| Crystal | Case | Functional | Remark | ⁷¹Ga quadrupolar coupling constant C_Q [MHz] | Electric-field-gradient (EFG) asymmetry η |
|---|---|---|---|---|---|
| non-crystalline InGaZnO4 | Ga atom (bonded to 4 O; to 5 O without the defect; 2.75 Å from the defect) at interstitial H (charge +1; as a hydroxyl; nearest metals Zn at 2.2 Å, Ga at 2.4 Å, In at 2.7 Å, Ga at 2.8 Å and In at 2.9 Å) | r2SCAN meta-GGA | such values missed their lab check; a learned potential made the glass | -21.5 | 0.48 |